Q: What does HSEsol give for silicon incorporated on the zinc sublattice (Si(Zn)) in ZnTi₂N MAX phase (on 1 of 8 sublattice sites)?
A: The mean density of states in a window of roughly ±0.4 eV centred on EF is 0.312 states/eV per atom.